Calculated properties

Si(100)-(2×1), with one H on each dimer atom, surface Si atom (bonded to H and 2 Si, and to O of the adsorbate; 0.1 Å above the adsorbate-free surface's top heavy atom; one of 2 alike) beside reacted H2O2 (split into O (on Si) and H2O (with no bond to the surface)), coverage 0.85 per nm²
functional: PBEsol ΔSCF on r2SCAN+rVV10 geometries
remark: other products may be lower
Si 2p3/2 core-level binding energy (CLBE, from the surface's pre-adsorption vacuum level, aligned to one measured peak): 105.09 eV
Si 2p3/2 binding energy shift relative to the substrate peak: 1.10 eV

a-SiO2 functionalized with OH at 4.1 groups/nm², Si atom (in SiH3; bonded to 3 H, and to O of the surface) of the adsorbed product of the step O-H* + Si2H6 → O-SiH3* + SiH4, adsorbed at an areal density of 0.69/nm²
functional: HSE06 ΔSCF on r2SCAN+rVV10 geometries
remark: its lab check passed, but had no case like this; one small patch, and a learned potential made the glass; the surface is metastable, as it has a lower form; the product may have lower forms
Si 2p3/2 core-level binding energy (CLBE, from the surface's pre-adsorption vacuum level, aligned to one measured peak): 107.39 eV
Si 2p3/2 binding energy shift relative to the substrate peak: -1.52 eV